Simulation summary

| Compound | Space group | Case | Method | Result |
|---|---|---|---|---|
| PtPd3P | C2/m, no. 12 | ε_biax = -1% in the (001) plane | GGA-PBEsol | density of states within about 0.2 eV of the Fermi energy 0.425 states/eV per atom; strain energy Es 3.497 meV per atom; direction-averaged in-plane stress σip (positive for tension) -3.643 GPa |
| TaW7 | P4/mmm, no. 123 | ε_biax = +1% in the (100) plane | LAK | density of states within about 0.2 eV of the Fermi energy 0.304 states/eV per atom |
| L12 TiAl3 | Pm-3m | -1.5% biaxial strain in the (001) plane | WC | density of states within about 0.2 eV of the Fermi energy 0.581 states/eV per atom; average Fermi velocity 5.214 10⁵ m/s; strain energy Es 5.105 meV per atom; direction-averaged in-plane stress σip (positive for tension) -3.611 GPa |
| Ta4SnC2As | P-6m2, no. 187 | ε_biax = +1.6% in the (0001) plane | r2SCAN+SOC | density of states within about 0.2 eV of the Fermi energy 0.323 states/eV per atom |